Simulation summary

When undoped Ca2SnO4 (Pbam) is measured, the band gap is 5.05 eV. HSE predicts that a vanadium atom occupying a Sn lattice site in orthorhombic calcium orthostannate (No. 55) (1 in 4) has a computed largest E<sub>g</sub> near the Fermi energy of 3.709 eV, a computed occupied-unoccupied gap of 3.709 eV, a total magnetization of the cell of 1 Bohr magnetons and a largest single-site spin moment (m<sub>max</sub>) of 0.853 Bohr magnetons.
MS-B86bl gives a (1 0 1)-oriented surface of tetragonal P1 Sn1 Sr4 (No. 123) (4.4 Å film) a work function of 2.04 eV.
r²SCAN gives a neutral vacancy on the Sr sublattice in cubic Au1 Sb1 Sr2 (No. 225) (32-atom cell) a mean radial displacement of the defect's first coordination shell (positive outward) of 0.143 Å and a max. displacement of host atoms of 0.233 Å.
GGA-PBEsol predicts that a F atom occupying an O lattice site (4-fold site) in monoclinic mercury tungstate (No. 15) (1 in 16) has a substitutional energy of 0.32 eV.
r2SCAN+D3(BJ) gives tetragonal Al4 In1 P1 Sb4 (No. 82) an effective mass of electrons of 0.30 m₀.
MACE-MPA-0 (machine-learned potential) gives a (1 1 0)-oriented surface of tetragonal Hf2 In3 Mg1 (No. 123) (6.6 Å film) a surface energy of 0.98 J/m^2.
rev-vdW-DF2 gives a Cd atom occupying a Hf lattice site (14-fold site) in orthorhombic Al1 Hf3 N1 (No. 63) (1 in 18) (remark: doubtful: it includes the strain energy of another functional's geometry) a substitutional energy of 2.69 eV.
HISS gives a (1 0 0)-oriented surface of tetragonal Ga1 Mn1 Ni1 Pd1 (No. 119) (9.5 Å film) a total magnetic moment per atom of 1.28 μB per atom.
PBEsol+D3(BJ) gives SnGe4 (I41/a) (remark: doubtful: it includes the strain energy of another functional's geometry) a formation enthalpy of 0.02 eV atom⁻¹.
r²SCAN gives Sr3Al2As4 (C2/c) a mean atomic volume of 27.0 Å3/atom.
PBEsol+DMFT predicts that tetragonal Ga2 Ti2 W1 (No. 127) has a computed VBM–CBM gap of 0.00 eV.
PET-MAD-S 1.6 (machine-learned potential) predicts that hexagonal Ga1 Ti1 Zn1 (No. 194) has a formation enthalpy of -0.38 eV atom⁻¹.
PET-OMat-S (machine-learned potential) predicts that a neutral vacancy on the Mg sublattice in rhombohedral La1 Mg2 Ni9 (No. 166) (36-atom cell, from the pure elements) has an E<sub>form</sub> of 2.56 eV.
SevenNet-l3i5+D3(BJ) (machine-learned potential) predicts that HfTiSe4 (Pc) has a K<sub>0</sub> of 73 GPa.
r2SCAN+D4 predicts that a neutral vacancy on the Ba sublattice (site 2 of 2) in monoclinic Ba6 F2 N1 O3 (No. 12) (36-atom cell) has a mean density of states in a window of roughly ±0.4 eV centred on E<sub>F</sub> of 0.137 states/eV per atom.
MACE-MPA-0 (machine-learned potential) gives In substituting for Si (4-fold site) in La2Pt4AlSi3 (C222) (1 in 9) a substitutional energy of 0.77 eV.
r2SCAN+rVV10 gives a Fe atom occupying a Nb lattice site in cubic calcium pyroniobate (No. 227) (1 in 8) a substitutional energy of 6.60 eV.
HSE predicts that a neutral vacancy on the Al sublattice in orthorhombic Ag4 Al1 Zn2 (No. 65) (28-atom cell, from the pure elements) (remark: doubtful: it includes the strain energy of another functional's geometry) has an E<sub>form</sub> of 0.84 eV.
r²SCAN predicts that hexagonal Ca1 Si1 Zn1 (No. 194) has a mean density of states in a window of roughly ±0.4 eV centred on E<sub>F</sub> of 0.237 states/eV per atom.
r²SCAN gives a (1 0 0)-oriented surface of tetragonal Ir2 Np1 Si2 (No. 129) (8.2 Å film) (remark: not the ground state; doubtful: it includes the strain energy of another functional's geometry) a surface energy of 1.77 J/m^2.
HSE gives the (11-20) surface of MgYAlGe2 (P3m1) (8.5 Å film) a VBM depth below vacuum of 3.96 eV.
GGA-PBEsol gives a neutral Al vacancy (next to 6 Al, 4 Cu and 4 Ir) in Ru3IrCu2Al6 (P4/mmm) (48-atom cell, from the pure elements) an E<sub>form</sub> of 1.75 eV.
GGA-PBEsol predicts that H-phase Ti<sub>2</sub>AlN has a mean density of states in a window of roughly ±0.2 eV centred on E<sub>F</sub> of 0.461 states/eV per atom.
SG4 predicts that orthorhombic Ca6 Sn1 Zn5 (No. 71) has a formation enthalpy of -0.28 eV atom⁻¹.
r²SCAN gives monoclinic Ni5 Pt3 Sn8 (No. 12) a mean separation ⟨d⟩ between platinum and its 8 closest neighbors of 2.678 Å and a mean separation ⟨d⟩ between nickel and its 8 closest neighbors of 2.637 Å.
SCAN gives a (1 1 0)-oriented surface of tetragonal silver indium selenide (10.7 Å film) a VBM depth below vacuum of 5.88 eV.
SCAN+rVV10 predicts that a (1 0 0)-oriented surface of tetragonal F1 Ga1 Mo1 O4 (No. 129) (16.9 Å film) has a conduction band minimum below the vacuum level of 5.01 eV.
LDA predicts that a (10-10)-oriented surface of trigonal C1 Mo1 W1 (No. 164) (7.9 Å film) has a computed VBM–CBM gap of 0.00 eV.
r²SCAN predicts that a Sn atom occupying an In lattice site (site 2 of 3) in monoclinic Bi1 In3 Se6 (No. 11) (1 in 12) has a computed largest E<sub>g</sub> near the Fermi energy of 0.604 eV and a computed occupied-unoccupied gap of 0.000 eV.
LDA predicts that HfWS4 (P21) (remark: doubtful: it includes the strain energy of another functional's geometry) has a formation enthalpy of -1.00 eV atom⁻¹.
r2SCAN+D3(BJ)-ATM gives a Ca atom occupying a Sr lattice site (next to 10 Ag and 8 Zn) in orthorhombic Ag5 Sr2 Zn5 (No. 47) (1 in 4) a mean density of states in a window of roughly ±0.4 eV centred on E<sub>F</sub> of 0.416 states/eV per atom.
GGA-PBEsol gives a (1 0 0)-oriented surface of monoclinic niobium diarsenide (No. 12) (4.1 Å film) a surface energy of 1.26 J/m^2.